With PET-OMat-S (machine-learned potential), we obtain for hexagonal MgTiHg₆ (P6̄m2) (remark: without LO-TO splitting) a highest-frequency Γ mode without LO–TO splitting of 181 cm^-1.